* SrAu4Al4 [I4/m]: r²SCAN single-crystal elastic constant C11 129 GPa, single-crystal elastic constant C12 96.8 GPa, single-crystal elastic constant C13 43.1 GPa, single-crystal elastic constant C33 206 GPa, single-crystal elastic constant C44 32.9 GPa, single-crystal elastic constant C66 62.2 GPa
* Al4GaMo [P6_322]: r²SCAN single-crystal elastic constant C11 250 GPa, single-crystal elastic constant C12 64.4 GPa, single-crystal elastic constant C13 64.5 GPa, single-crystal elastic constant C33 299 GPa, single-crystal elastic constant C44 108 GPa